Simulation summary

Q: What does r2SCAN meta-GGA give for Hf2FeIr in Fm-3m?
A: The dNN(Hf–Fe) is 2.79 Å and the dNN(Hf–Ir) is 2.79 Å.

Task: estimate the r2SCAN+rVV10 result for Ce4FeBi2 in I4/mmm.
Answer: absorption cross section per particle volume (C_abs/V) for a small sphere immersed in water, 400 to 700 nm 10 μm²/μm³ and absorption cross section per particle volume (C_abs/V) for a small sphere immersed in water, 700 to 1350 nm 5.4 μm²/μm³

Q: What does r2SCAN meta-GGA give for Hf4ZnPN2 in P-6m2?
A: The optical dielectric constant (real part, 633 nm) is 0.81 and the ε″(633 nm) is 21.

Q: What does r2SCAN+U give for Ca2MnRuO6 in P21/c?
A: The dNN(Mn–O) is 1.92 Å, the dNN(Ru–O) is 1.96 Å and the dNN(Ca–O) is 2.31 Å.

Q: What does r2SCAN+U give for CuNb2O6 (copper(II) niobate) in P-1?
A: The magnetic transition temperature from mean-field theory (MFT) is 21 K, the Weiss constant θ is -29 K, the energy width of the spin-wave spectrum is 13 meV, the maximum spin-wave velocity is 12 km/s and the lowest magnon propagation speed is 0.92 km/s.

Task: estimate the r2SCAN meta-GGA result for Fe13Ir3 in Amm2.
Answer: Ir-projected spin moment magnitude from a calculation with spin-orbit coupling 0.68 μB and total spin mag. moment incl. SO coupling 38.16 μB per formula unit

Q: What does r2SCAN+U+rVV10 give for Na5MnI8 in Cmmm?
A: The net magnetic moment μ is 0.29 Bohr magnetons per atom.

Task: estimate the r2SCAN meta-GGA result for TiCo2Zn in P4/mmm.
Answer: reflectance at 450 nm 52 %, reflectance at 550 nm 56 %, reflectance at 633 nm 59 % and reflectance at 650 nm 59 %

Task: estimate the r2SCAN meta-GGA result for CaPtSi in Pnma.
Answer: intraband plasma frequency 4.21 eV, vF,rms 5.33 ×10⁵ m/s, resistivity–mean free path product (ρλ) 16.2 ×10⁻¹⁶ Ω m², min. plasma freq. 3.50 eV, max. plasma freq. 5.04 eV and figure of merit ρλ along the optimal transport axis 12.1 ×10⁻¹⁶ Ω m²

Q: What does r2SCAN meta-GGA give for MgCu4Al3 in P4/mmm?
A: The average net Bader charge per Mg atom is 1.60 e, the average net Bader charge per Cu atom is -1.40 e and the average net Bader charge per Al atom is 1.33 e.

Task: estimate the r2SCAN+rVV10 shifted to the HSE06 gap result for Ca(BC4N4)2·3H2O in P-1.
Answer: n∞ 1.55, optical permittivity ε_opt 2.42, n(589 nm) 1.57, long-wavelength refractive-index anisotropy 0.029, Δn(589 nm) 0.030 and Abbe value 53

Task: estimate the r2SCAN meta-GGA result for YMg2CuAu4 in R-3m.
Answer: density of electronic states at εF 0.36 per eV per atom